First-principles data

CaPdAg in Imma
functional: r²SCAN
remark: doubtful: it includes the strain energy of another functional's geometry
energy of formation: -0.50 eV/atom

ordered Cd0.8Zn0.2S0.2Te0.2Se0.6 in C2, uniaxial [010] strain of +2.4%
functional: M11
calculated smallest direct gap: 6.551 eV

MoRu4Co3 in Cmm2, pressurized to 1.5 GPa
functional: GGA-PBEsol
calculated band gap: 0.00 eV

La2SnBr2 in R-3m, (0001) biaxial strain, ε = -1%
functional: HSE12
calculated band gap: 0.62 eV